First-principles data

At the hybrid DFT (HSE06) level, Ru on Ti's site in rutile TiO2 (P42/mnm) (charge +3, spin 1/2, about Cs symmetry, nucleus: Ru with 6 O at 1.74 to 2.13 Å, part of the defect and with the most spin) (remark: not checked against measurements) shows a quadrupole coupling eQVzz/h of ¹⁰¹Ru of 270 MHz and a field-gradient asymmetry η of 0.11. At the DD-PBE0 on HSE06 geometries level, the point defect Ru<sub>Zr</sub> in monoclinic zirconium(IV) oxide (charge +1, spin 3/2, about C1 symmetry, nucleus: Ru with 6 O at 1.87 to 2.06 Å, part of the defect and with the most spin) (remark: not checked against measurements) shows a quadrupole coupling eQVzz/h of ¹⁰¹Ru of 58.2 MHz.